Simulation summary

BEEF-vdW on rescaled rev-vdW-DF2 geometries gives F out-diffusion at the Rh(111) surface (the most weakly bound atom of an adsorbed layer of 5.3 F atoms/nm² (3 per cell), with the others left on the surface, from its most stable site 2.15 to 4.3 Å deep to that on the surface) (remark: not checked against measurements; a host atom moved far off its site; metastable, as a structure with a displaced host atom lies lower; a lower route may have been missed) an overall classical barrier height (ZPE excluded) of 0.95 eV.
rev-vdW-DF2//r²SCAN+rVV10 gives the ligand transfer F* + SiCl(CH3)3 → Cl* + SiF(CH3)3, which hands Cl to a top Al atom (originally bonded to 4 F and 2 O) on a-AlOF (A = 1.39 nm² per surface cell) (remark: r2SCAN+rVV10 missed its lab check on barriers; a more strongly bound state lies off this path; one site of one small amorphous model; the starting site has a lower form) an overall activation energy with desorption included, taken as the largest climb from any state to a later one of 1.12 eV.
rev-vdW-DF2//r²SCAN+rVV10 predicts that the ligand transfer F* + TiCl4 → Cl* + TiFCl3, which hands Cl to a top Sc atom (originally bonded to 6 F) on ScF3(100) surface at a six-coordinate site (A = 1.62 nm² per surface cell) (remark: r2SCAN+rVV10 missed its lab check on barriers; a higher saddle may lie on the way; a lower path may exist; a more strongly bound state lies off this path) has an overall activation energy with desorption included, taken as the largest climb from any state to a later one of 1.16 eV.
rev-vdW-DF2 gives inward diffusion of F at the Cu(100) surface (the most weakly bound atom of an adsorbed layer of 10.2 F atoms/nm² (6 per cell), with the others left on the surface, from its most stable site on the surface to that 2.15 to 4.3 Å deep) (remark: not checked against measurements; a lower route may have been missed; the saddle leads to a state with another adatom moved) an overall classical barrier height (ZPE excluded) of 2.57 eV.